DFT results

compound, symmetry, system, method, remark, "relaxed interlayer spacing d_1,2 (layers numbered from the top) [Å]", "relaxed interlayer spacing d_2,3 (layers numbered from the top) [Å]", "relaxed interlayer spacing d_3,4 (layers numbered from the top) [Å]"
Al3Sc, Pm-3m, "free-standing 3.07 nm thick (111) film, 13 atomic layers", r²SCAN, -, 2.422, 2.386, 2.365
iridium (Ir), "Fm-3m, cubic", "freestanding 0.77-nm-thick (100)-oriented thin film, thickness of 4 atomic planes", r²SCAN, -, 1.821, 1.972, 1.821
ruthenium aluminide (RuAl), "Pm-3m, cubic", "freestanding 2.95-nm-thick (110)-oriented thin film, thickness of 14 atomic planes", r²SCAN, "magnetic here, unlike the bulk, perhaps spuriously", 2.092, 2.100, 2.110
AlIr, "Pm-3m, cubic", "freestanding 3.14-nm-thick (100)-oriented thin film, 21-layer slab, Al-terminated on both sides", r²SCAN, "magnetic here, unlike the bulk, perhaps spuriously", 1.482, 1.543, 1.524
copper (Cu), "Fm-3m, cubic", "freestanding 0.76-nm-thick (110)-oriented thin film, 6-atomic-layer slab, ordered N adsorption on the top side at a coverage of 5.5 × 10¹⁴ atoms/cm²", r²SCAN, the adsorbed layer is unstable against desorbing as molecules, 1.214, 1.333, 1.216